DFT results

When K<sub>2</sub>HfTe<sub>3</sub> (C2/m) is calculated with DFT (r2SCAN), the shear modulus G is 16 GPa and the modulus of elasticity is 41 GPa.
When ThCr2Si2-type SrRh<sub>2</sub>As<sub>2</sub> is calculated with DFT (r2SCAN), the shear modulus G is 33 GPa and the modulus of elasticity is 88 GPa.
When YGa2 (P6/mmm) is calculated with DFT (r2SCAN), the shear modulus G is 63 GPa and the modulus of elasticity is 151 GPa.
We ran DFT (r2SCAN) on La<sub>4</sub>Bi<sub>2</sub>O (I4/mmm) and found that its shear modulus G is 29 GPa and its modulus of elasticity is 76 GPa.
Measurements on TiAl (γ, P4/mmm) find a shear modulus of 75.7 GPa (298 K) and a Young's modulus of 185 GPa (298 K). We ran DFT-PBEsol on γ-TiAl (P4/mmm) and found that its shear modulus G is 72 GPa and its modulus of elasticity is 180 GPa.
Experimentally, GeS2 (amorphous) has a shear modulus of 6.06 GPa (glass, listed for glass transition range) and a Young's modulus of 20 GPa. When GeS2 (R-3m) is calculated with r²SCAN+rVV10, the shear modulus G is 27 GPa and the modulus of elasticity is 67 GPa.
We ran r²SCAN+rVV10 on SrLaTe<sub>2</sub> (P-3m1) and found that its shear modulus G is 24 GPa and its modulus of elasticity is 62 GPa.
We ran DFT (r2SCAN) on Sc<sub>3</sub>Mg<sub>2</sub>Tc (Cmmm) and found that its shear modulus G is 31 GPa and its modulus of elasticity is 81 GPa.
When Cu<sub>7</sub>Te<sub>4</sub> (P-3m1) is calculated with r²SCAN+rVV10, the shear modulus G is 27 GPa and the modulus of elasticity is 71 GPa.
When Ti<sub>2</sub>CF (R-3m) is calculated with DFT (r2SCAN), the shear modulus G is 57.3 GPa and the modulus of elasticity is 150 GPa.
When MnFe5Al6 (P4/mmm) is calculated with DFT (r2SCAN), the shear modulus G is 73 GPa and the modulus of elasticity is 186 GPa.
When Ca2FeMoO6 (P21/c) is calculated with r²SCAN+U, the shear modulus G is 65 GPa and the modulus of elasticity is 170 GPa.